First-principles data

PBEsol ΔSCF on r2SCAN+rVV10 geometries run on bare NiAl(110), surface Ni atom (bonded to 6 Al and 3 Ni, and to S of the adsorbate; 0.2 Å below the adsorbate-free surface's top heavy atom; one of 2 alike) beside reacted SF4 (split into S (on Al and Ni), 2 × F (on Al and Ni) and 2 × F (on Al)), coverage 1.08 per nm² (remark: its lab check passed, but had no case like this; other products may be lower) finished: Ni 2p3/2 binding energy (referenced to the Fermi level, calibrated to one measured line) = 852.67 eV, ΔBE(Ni 2p3/2) vs. the substrate peak = -0.20 eV